With HSE12s, we obtain for orthorhombic Ba₂BiCaNa₃Sb₂ (space group Amm2) (remark: doubtful: it includes the strain energy of another functional's geometry) an energy of mixing from Na3Ba3Sb2Bi and Na3Ca3Sb2Bi in the P-62m structure of 2.562 meV/atom.
With SCAN, we obtain for orthorhombic BaBiCa₂Na₃Sb₂ (space group Amm2) (remark: doubtful: it includes the strain energy of another functional's geometry) an energy of mixing from Na3Ba3Sb2Bi and Na3Ca3Sb2Bi in the P-62m structure of 6.794 meV/atom.